Q: What does GGA-PBEsol give for the band of the wag of NH2 bonded to Hf and Si (the lower in wavenumber of 2 such; one mode per cell) at the reacting site before the step N-HfCl(NH2)2* + NH3 → N-Hf(NH2)3* + HCl (earlier: HfCl4 binds at N-H and loses Cl as HCl, then NH3 replaces the grafted group's Cl with NH2, releasing HCl (twice)) on β-phase Si₃N₄ (0001) surface with areal densities of 6.0 NH₂/nm² and 6.0 NH/nm² (1.5 nm² cell) (remark: not checked against measurements; rough, from few k-points)?
A: The IR intensity per cell summed over both in-plane directions is 220 km/mol.

Task: estimate the r2SCAN+rVV10 result for the band of the Si-O stretch of O bonded to In and Si (one mode per cell) at the reacting site before the step In-O-H* + HfCl4 → In-O-HfCl3* + HCl (earlier: InMe3 binds at O-H and loses Me as CH4, then H2O replaces the grafted group's Me with OH, releasing CH4 (twice)) on α-cristobalite SiO₂(101) surface with 4.9 single silanol groups per nm² (1.6 nm² cell) (remark: not checked against measurements).
Answer: IR intensity per cell with the field normal to the surface 160 km/mol

Q: What does rev-vdW-DF2 give for the band of the antisymmetric deformation of CH3 bonded to two Zn (2 modes per cell) at the reacting site after the step AlMe2* → AlMe* + Me* (earlier: AlMe3 monomer dissociates at its bond to Me) on clean a-InGaZnO₄ (1.2 nm² cell) (remark: not checked against measurements; one small patch, and a learned potential made the glass; the product may have lower forms)?
A: The IR intensity per cell with the field normal to the surface is 0.2 km/mol.

Q: What does r2SCAN+rVV10 give for the band of the Si-B stretch of BH2 bonded to Ge and Si (one mode per cell) at the reacting site after the step BH3(g) → BH2* + H* (at the two atoms of one dimer (bare Si and bare Ge)) on otherwise H-passivated Si(001)-(2×1) surface (2.4 nm² cell) (remark: not checked against measurements; other bonds also changed, which the equation doesn't show; the product may have lower forms)?
A: The IR intensity per cell with the field normal to the surface is 0.9 km/mol.